First-principles data

| Formula | Symmetry | Theory | Energy separation ΔE to the next valence band [eV] |
|---|---|---|---|
| orthorhombic AgYSrSe3 | No. 63 | r2SCAN+rVV10 | 0.00 |
| rhombohedral PbBa4Cl10 | No. 166 | r2SCAN+rVV10 | 0.14 |
| monoclinic ThSrNa2S4 | No. 10 | r2SCAN+rVV10 | 0.03 |
| triclinic C14H18N2O5 | No. 2 | r2SCAN+rVV10 | 0.00 |
| hexagonal In2SrP2 | No. 194 | r2SCAN+rVV10 | 0.98 |
| Ca3Ga2P4 | C2/c | r²SCAN | 0.43 |
| orthorhombic K2[B(OH)3](C2O4) | No. 62 | r2SCAN+rVV10 | 0.00 |
| C12H11Cl2HgNO3 | P-1 | r2SCAN+rVV10 | 0.09 |
| monoclinic HgBi4SeS6 | No. 12 | r2SCAN+rVV10 | 0.05 |
| CeTh2N4 | Pbam | r²SCAN | 0.00 |
| orthorhombic PdRb2ICl3 | No. 38 | r2SCAN+rVV10 | 0.46 |
| Rb2CaPbCl6 | P21/c | r2SCAN+rVV10 | 0.00 |